HfSiO4-covered Si(001), O atom (bonded to 1 Si at 1.67 Å and 2 Hf at 2.11 to 2.30 Å; 5.2 Å from the defect's centre; 3.2 Å into the amorphous HfSiO4 from the interface) at an O vacancy (charge +2; 2.8 Å into the amorphous HfSiO4 from the interface) in a stack by HSE06 ΔSCF (remark: atoms' shifts narrowly missed their lab check; one small model of the interface) -> ΔEB(O 1s) relative to the same atom in the defect-free system 1.72 eV